DFT results

When Cs₇Au₅O₂ (Immm) is calculated with r2SCAN, the 5p-projected electron count per Cs site in the occupied bands is 5.9, the barycentre of the filled part of the Cs 5p band referenced to the valence band edge Ev is -9.12 eV, the 5d-projected electron count per Au site in the occupied bands is 9.8, the barycentre of the filled part of the Au 5d band referenced to the valence band edge Ev is -2.93 eV, the 2p-projected electron count per O site in the occupied bands is 5.3 and the barycentre of the filled part of the O 2p band referenced to the valence band edge Ev is -1.75 eV. We ran r2SCAN on Sc₂ON (R3̄m) and found that its E_form is -2.77 eV atom⁻¹.